InGaZnO₄ in the amorphous state, Ga atom (bonded to 4 O; 3.08 Å from the defect) at interstitial H (charge -1; as a hydroxyl; nearest metals In at 2.5 Å, In at 2.5 Å, In at 2.6 Å, Zn at 2.9 Å and Ga at 3.1 Å); LAK on r²SCAN geometries (remark: such values missed their lab check; a learned potential made the glass; metals trap two of the electrons, and in HSE06 such forms are almost never as stable as charge +1; includes a lasting rearrangement of the glass); ⁷¹Ga QCC (C_Q) 12.9 MHz